Simulation summary

Cd2BaO3 (space group #71) was studied in LDA, where its shear modulus (Hill average) equals 38.40 GPa, its Young's modulus (Hill average) equals 104.0 GPa, its Poisson's ratio (Hill average) equals 0.355, its longitudinal speed of sound in a polycrystal equals 4.705 km/s and its transverse speed of sound in a polycrystal equals 2.233 km/s. Within PET-OMAD-S (machine-learned potential), VGaO4 (space group #63) is found to have a shear modulus (Hill average) of 57.61 GPa, a Young's modulus (Hill average) of 144.7 GPa, a Poisson's ratio (Hill average) of 0.256, a longitudinal speed of sound in a polycrystal of 6.287 km/s, a transverse speed of sound in a polycrystal of 3.600 km/s and an elastic Debye temperature of 527.6 K. TiWZrN2 (space group #9) was studied in PBEsol, where its elastic Debye temperature equals 549.5 K. SnGeSi6 (space group #38) was studied in PET-OMat-S (machine-learned potential), where its volume equals 22.5 Å³ per atom. Hf3TiTa4Ge4 (space group I4mm) was studied in r2SCAN, where its density equals 12.32 g/cm³, its mean distance to the nearest neighbour equals 2.722 Å, its lattice constant a equals 5.400 Å, its lattice constant c equals 14.77 Å, its mean distance from Hf to its 5 nearest neighbours equals 2.777 Å and its mean distance from Ti to its 5 nearest neighbours equals 2.772 Å. AlNiCoTi (space group #216) was studied in EAM (force field) (remark: without LO-TO splitting), where its top optical phonon equals 265 cm⁻¹. Within HSE06, Mn3VNb2 (space group #123) (+3% biaxial strain in the (110) plane) is found to have a volume of 13.8 Å³ per atom. Within rVV10, PNO2F6 (space group #65) (at 0.5 GPa) is found to have a lowest optical phonon at the zone centre (negative if imaginary) of 17.29 cm⁻¹. ZnPd3 (space group #221) was studied in HSE06 (remark: doubtful), where its density of states within about 0.2 eV of the Fermi level equals 0.753 states/eV per atom. Within r2SCAN+D3(BJ), AuCN (space group #160) is found to have a volume of 18.2 Å³ per atom. ScY2Mg3 (space group #123) was studied in PBEsol, where its bulk modulus equals 46 GPa. Within PET-OMAD-S (machine-learned potential), NaSr2LaTe4 (space group P2/m) is found to have an energy of formation of -1.48 eV per atom. Within BEEF-vdW, Ni4Cr (space group #87) is found to have a bulk modulus of 208 GPa. PdPtRhNb (space group #119) was studied in WC, where its density of states within about 0.2 eV of the Fermi level equals 0.672 states/eV per atom and its mean Fermi velocity equals 3.562 10⁵ m/s. ZnAgAl (space group #187) was studied in RPA@r2SCAN, where its energy of formation equals 0.11 eV per atom. Within OFR2, SbTe5 (space group #10) (+3% biaxial strain in the (001) plane, other dimensions held) is found to have a density of states within about 0.2 eV of the Fermi level of 0.477 states/eV per atom, an energy relative to the unstrained cell of 14.13 meV/atom and a mean in-plane stress, positive in tension of 2.205 GPa. HgNaCsF6 (space group #156) was studied in r2SCAN, where its energy of formation equals -1.86 eV per atom. BiGa2AgTe2 (space group #119) was studied in PBEsol, where its volume equals 30.6 Å³ per atom. ZnNi2Au (space group #119) was studied in RPA@r2SCAN, where its energy of formation equals -0.14 eV per atom. Within r2SCAN, VAl3Fe6Si2 (space group #65) (+1.6% uniaxial strain along [001], other dimensions held) is found to have a mean distance to the nearest neighbour of 2.402 Å, a shortest distance from Al to its first shell of neighbours of 2.462 Å and a longest distance from Al to its first shell of neighbours of 2.865 Å. Within r2SCAN+rVV10, ZnPt3V2 (space group #123) is found to have a volume of 13.9 Å³ per atom. SnNiPdZr (space group #216) was studied in mBEEF, where its energy of formation equals -0.69 eV per atom. Within r2SCAN, AgAl3As2Se2 (space group P-4m2) is found to have a density of 4.331 g/cm³, a mean distance to the nearest neighbour of 2.464 Å, a lattice constant a of 3.991 Å, a lattice constant c of 11.95 Å and a mean distance from the Al site to its 4 nearest neighbours of 2.443 Å. Ga2Ag2Ir2TiHf (space group #115) (on the lattice of HfTiIr2Cu2Ga2) was studied in r2SCAN, where its density of states within about 0.2 eV of the Fermi level equals 0.607 states/eV per atom. RbSrMgIn (space group F-43m) was studied in LDA, where its density of states within about 0.2 eV of the Fermi level equals 0.978 states/eV per atom and its mean Fermi velocity equals 3.917 10⁵ m/s. AlAsSiSe (space group #156) was studied in rev-vdW-DF2, where its hole mass (harmonic mean over directions) equals 0.328 m_e, its shear modulus (Hill average) equals 19.06 GPa, its Young's modulus (Hill average) equals 47.50 GPa, its elastic constant C11 equals 112.9 GPa and its elastic constant C12 equals 25.59 GPa. Within vdW-DF-C09, PbSnS4 (space group #156) (2 + 2 superlattice) is found to have a theoretical band gap of 0.00 eV. Within r2SCAN, Rh2Ru4WTa (space group #123) is found to have a density of 14.18 g/cm³, a mean distance to the nearest neighbour of 2.684 Å, a lattice constant a of 5.443 Å, a lattice constant c of 3.854 Å and a mean distance from the W site to its 12 nearest neighbours of 2.701 Å. ScCsS2 (space group #166) was studied in PET-OMat-S (machine-learned potential), where its bulk modulus equals 46 GPa. Within r2SCAN, Sn2CuAuPt4 (space group #38) (on the lattice of Ni4AuCuSn2) is found to have a density of states within about 0.2 eV of the Fermi level of 0.369 states/eV per atom. Ruddlesden-Popper Ba2SnO4 (space group I4/mmm) (+0.5% uniaxial strain along [001]) was studied in HSE06, where its theoretical band gap equals 4.42 eV. GaV4C2As (space group #187) was studied in SOGGA, where its theoretical band gap equals 0.00 eV.